Formula & Case & Functional & Remark & Result \\
\hline
gas-phase reaction NbCl4 → NbCl3 + Cl & - & ωB97M(2)//PBE0-D3(BJ) & not checked against measurements & reaction enthalpy at 298 K 399.4 kJ/mol \\
C on S's site beside C on S's site in the same plane in free-standing monolayer 2H-MoS2 & - & r2SCAN+rVV10+SOC & its spin or shape changed in this method; such values missed their lab check & (−1/−2) charge transition level above the VBM 2.26 eV; (−1/−2) charge transition level below the CBM -0.53 eV; (-1/-2) transition level referenced to vacuum -3.86 eV \\
Al vacancy on Al-terminated L12 Al3Sc(110) & ideal bulk truncation, energetically most favorable termination & RPBE & the same calculation in r2SCAN missed its lab check on pure metals' adatoms & migration energy barrier in the [001] direction 0.73 eV; Q∥ (E_f + Em) for diffusion parallel to [001], stoichiometric crystal at 300 °C 1.04 eV; migration barrier across [001] 1.08 eV; activation energy for diffusion perpendicular to [001] (formation + migration), stoichiometric crystal at 300 °C 1.39 eV \\
reaction [Si(OH)₄] + C₂H₄O₂ ⇌ [Si(C₂H₃O₂)(OH)₃] + H₂O in aqueous solution & ligand, in any protonation state: acetate & ωB97M-V/SMD//B3LYP-D4 with no outer waters & not checked against measurements, and ωB97M-V/SMD's mean absolute error on binding constants is 8.1 log units & common logarithm of the reaction equilibrium constant at 25 °C -3.3; standard free energy of reaction (ΔG°_r, 25 °C) 19.1 kJ/mol \\
Pd_4 on TiN(111):NH, with NH in all sites of the next N layer & lowest-energy structure found, unreacted with the surface & PBEsol & the same calculation in r2SCAN+rVV10 missed its lab check; an idealized termination & energy gain per atom on clustering of isolated adatoms (positive if clustering is favourable) 0.89 eV; E_detach (one atom to an isolated adatom) 1.77 eV; energy per atom relative to the bulk metal 1.97 eV; average binding energy per atom of the supported cluster, free-atom reference (positive = bound) 2.47 eV; E_2 + E_2 − EN (adsorbed clusters, N the total number of atoms) 2.39 eV \\
yttrium-doped wurtzite Al₀.₇₅Sc₀.₂₅N (8.33% of cation sites) & (0001) film, +2% biaxial strain, one Al₃₂Sc₁₂Y₄N₄₈ SQS & r2SCAN+rVV10 & not checked against measurements & ε⊥^S (static, E ⊥ c) 10.03; c-axis static dielectric constant, strain-clamped 14.84 \\
sapphire (aluminium oxide) & phosphorus at the oxygen position (P_O), spin state with total moment 0 μB for defect charge +3 and 1 μB for defect charge +2, metastable form of the defect at charge +2 & r2SCAN & it has rearranged away from the named sites; one charge is never the lowest (negative U); such barriers missed their lab check, and real ones can be far lower & height of the crossing point above the initial-state minimum in the configuration coordinate diagram, electron capture at q = +3 1.08 eV; nonradiative electron capture barrier in the Marcus approximation, charge state +3 before capture 0.42 eV; classical barrier for hole capture at charge state +2 (configuration-coordinate diagram) 2.17 eV; Marcus activation energy for hole capture by the defect in charge state +2 0.59 eV \\
low-density a-InGaZnO₄ (ρ = 4.75 g/cm³) & Zn atom (neighbours O at 1.86, 1.95, 1.99 and 2.15 Å; nearest metal In at 2.77 Å; 4.16 Å from the defect) at an O vacancy holding one H (charge 0; as H on metal; the missing O was bonded to 2 In and 1 Ga; nearest metals Ga at 1.7 Å, In at 1.9 Å, Ga at 3.3 Å, In at 3.4 Å and Zn at 3.7 Å) & r2SCAN & not checked against measurements; a learned potential made the glass; the isotropic part lacks core polarization; this form is never the stable one in HSE06 & isotropic ⁶⁷Zn hyperfine coupling constant 5.4 MHz; smallest-magnitude principal value of the ⁶⁷Zn hyperfine tensor 4.9 MHz; principal ⁶⁷Zn HFCC (middle in magnitude) 5.4 MHz; principal value of A(⁶⁷Zn) with the largest magnitude 5.9 MHz \\